Computed values

monoclinic Ce2 Co1 Ni2 in C2/m, no. 12; r2SCAN; states at the Fermi level per eV per atom of its element (Ce 5d): 0.39; states at the Fermi level per eV per atom of its element (Ce 4f): 0.89; states at the Fermi level per eV per atom of its element (Co 3d): 0.35; states at the Fermi level per eV per atom of its element (Ni 3d): 0.38